AlN₂Ti [No. 123] by r2SCAN → density 4.74 g/cm^3, energy above the lowest-energy combination of other phases 267 meV/atom, atomisation energy per atom 5.98 eV/atom, density of states at the Fermi level 0.25 per eV per atom
NaLa3O5 [R-3m] by r2SCAN → density 5.98 g/cm^3, energy above the lowest-energy combination of other phases 33 meV/atom, atomisation energy per atom 6.31 eV/atom
Cs2InBTe5 [Pc] by r2SCAN+rVV10 → density 4.70 g/cm^3, energy above the lowest-energy combination of other phases 88 meV/atom, atomisation energy per atom 3.15 eV/atom
N₂NaScSn [No. 186] by r2SCAN+rVV10 → density 4.65 g/cm^3, energy above the lowest-energy combination of other phases 181 meV/atom, atomisation energy per atom 4.54 eV/atom
Ti8Nb3SbO26 [P2/m] by r2SCAN+U → density 4.09 g/cm^3, energy above the lowest-energy combination of other phases 47 meV/atom
CsGe₈La₃Ni₈ [No. 13] by r2SCAN → density 6.95 g/cm^3, energy above the lowest-energy combination of other phases 37 meV/atom, atomisation energy per atom 4.60 eV/atom, density of states at the Fermi level 0.61 per eV per atom
Hg₇N₆Ti₁₀ [No. 10] by r2SCAN → density 9.51 g/cm^3, energy above the lowest-energy combination of other phases 32 meV/atom, atomisation energy per atom 4.53 eV/atom, density of states at the Fermi level 0.47 per eV per atom
CdZn7Se8 [F-43m] by r2SCAN → density 5.32 g/cm^3, energy above the lowest-energy combination of other phases 12 meV/atom, atomisation energy per atom 2.80 eV/atom